HSE06@PBE run on orthorhombic Ca2Si finished: calculated band gap = 0.67 eV; vs measured: band gap = 0.9 eV (298 K, from conductivity slope or optical absorption edge, not stated which)
rev-vdW-DF2 run on ordered W0.5Mo0.5O3 (P2_1/m), +2% biaxial strain in the (001) plane finished: calculated smallest valence-to-conduction band gap at the same k-point = 2.366 eV
GGA-PBE run on InAuS2 (P3m1) finished: elastic stiffness constant C33 = 14.69 GPa, elastic stiffness constant C44 = 3.46 GPa
r²SCAN run on AlCoTi4N2 (P-6m2), +3% uniaxial strain along [0001] finished: density of states N(E) averaged over approximately EF ± 0.2 eV = 0.752 states/eV per atom, strain-induced change in total energy = 9.613 meV per atom, uniaxial tensile stress (negative in compression) = 8.476 GPa
PET-MAD-S 1.6 (machine-learned potential) run on WTaS4, 2D sheet, +4.5% biaxial strain in its plane (remark: without LO-TO splitting) finished: highest phonon wavenumber at q = 0 (without LO–TO splitting) = 378 cm⁻¹
r2SCAN0 run on Na2H4NiSe2O10 (P-1), +1% biaxial strain in the (100) plane finished: net magnetic moment μ = 0.11 Bohr magnetons per atom
PET-OMat-S (machine-learned potential) run on Sn2InAu (P-3m1) finished: elastic stiffness constant C44 = 9.76 GPa, polycrystalline Poisson's ratio ν (Hill average) = 0.393, polycrystalline longitudinal elastic wave velocity vl = 2.194 km s⁻¹, vt (polycrystal) = 0.920 km s⁻¹, Debye temperature (elastic) = 101.4 K
PET-MAD-S 1.6 (machine-learned potential) run on ordered Cd0.2Hg0.2Mg0.6Se (Imm2) finished: frequency of the lowest Γ-point optical mode (negative values denote imaginary frequencies) = 26.78 cm⁻¹
GFN1-xTB (tight binding) run on rutile TiO2 (P42/mnm), +3% biaxial strain in the (100) plane, other dimensions held finished: strain-induced change in total energy = 17.64 meV per atom, mean in-plane stress (negative in compression) = 9.572 GPa
GGA-PBEsol run on ordered In0.5Ga0.5As0.5Sb0.5 (R3m), on the lattice of InGaPSb finished: frequency of the lowest Γ-point optical mode (negative values denote imaginary frequencies) = 35.24 cm⁻¹
GGA-PBEsol run on Rh2CuSe4 (Fd-3m), +1.6% biaxial strain in the (001) plane finished: atomic volume = 19.4 A^3/atom
GFN1-xTB (tight binding) run on ordered NiGe0.25Si0.75 (P2_1) (remark: doubtful: it relaxed to a cell whose proportions differ from the given one's by over 8%; without LO-TO splitting) finished: highest phonon wavenumber at q = 0 (without LO–TO splitting) = 287 cm⁻¹